First-principles data

We ran r²SCAN on WGaF6 (F-43m) and found that its DOS near EF (about ±0.2 eV) is 1.827 states/eV per atom. We ran r²SCAN on niobium disulfide (Pa-3) and found that its DOS near EF (about ±0.4 eV) is 0.895 states/eV per atom. When Ca4Au4AlCd (Pmmm) is calculated with GGA-PBEsol, the DOS near EF (about ±0.2 eV) is 0.526 states/eV per atom. When Li3AcAs2 (P-3m1) is calculated with HSE12, the average volume per atom is 20.3 Å3/atom.